Calculated properties

Ca2SiAl (Cmcm), on the lattice of Ca2GaAl / LDA / density of states within about 0.2 eV of the Fermi level: 0.548 states/eV per atom
Mg$_2$CdZnSeS$_3$ (No. 6) / OFR2 / volume: 22.9 Å³ per atom
Au$_3$Sn$_6$BiSb$_2$ (No. 12), -1.5% [001] uniaxial strain / HSE / volume: 25.9 Å³ per atom
Cs2BaSrBi2 (P-4m2) / GGA-PBEsol / highest zone-centre vibration of the computed cell: 121.3 cm⁻¹ / energy of mixing from CsSrBi and CsBaBi in the P4/nmm structure: 5.965 meV/atom
BaSrHf2O6 (Imm2, no. 44) / GGA-PBEsol (remark: without LO-TO splitting) / top optical phonon: 804 cm⁻¹
Na$_2$ThAs$_2$ (No. 164) / M06-SX / calculated smallest direct gap: 2.242 eV
Al$_2$PSb (No. 156), external pressure of 2 GPa / r²SCAN / change in volume: -2.725 %
PtNiSi (No. 156), +3.6% [1-100] uniaxial strain / r²SCAN / lattice constant a: 3.948 Å / lattice constant c: 6.168 Å / density: 11.52 g/cm³ / mean distance to the nearest neighbour: 2.316 Å / shortest distance from Pt to its first shell of neighbours: 2.381 Å / longest distance from Pt to its first shell of neighbours: 2.857 Å
Na$_2$La$_2$SSe$_3$ (No. 156) / OFR2 / hole mass (harmonic mean over directions): 0.835 m_e
In$_2$S (No. 63) / vdW-DF-C09 (remark: without LO-TO splitting) / top optical phonon: 161 cm⁻¹
TaS$_2$ (No. 166) / optB86b-vdW / density of states within about 0.2 eV of the Fermi level: 0.502 states/eV per atom / mean Fermi velocity: 5.204 10⁵ m/s
SnSiP$_2$ (No. 122) / vdW-DF (remark: without LO-TO splitting) / top optical phonon: 449 cm⁻¹